DFT results

When Ir2CoNi (C2/m) (+0.75% uniaxial strain along [100]) is calculated with r²SCAN, the magnetic moment per atom is 0.95 μB per atom. We ran rVV10 on SnBr₂ (C2/m, No. 12) (+1.5% uniaxial strain along [100], other dimensions held) and found that its lowest Γ-point phonon frequency excluding acoustic modes (imaginary reported as negative) is 22.45 cm^-1. We ran r²SCAN on TiV₂C (Cmcm, No. 63) and found that its average volume per atom is 11.5 Å³/atom. When Ba₂CrNbS₅O (I4mm, No. 107) is calculated with LAK (remark: not the ground state; doubtful: it includes the strain energy of another functional's geometry), the formation energy per atom is -1.81 eV atom⁻¹.